[LAK] InScSTe2, sheet, +1% in-plane biaxial strain: ΔE vs. the undeformed cell = 1.646 meV atom⁻¹, mean in-plane 2D stress (positive = tensile) = 1.070 N/m
[GGA-PBE] cubic scandium dodecaboride (remark: doubtful: it includes the strain energy of another functional's geometry): formation energy per atom = -0.21 eV atom⁻¹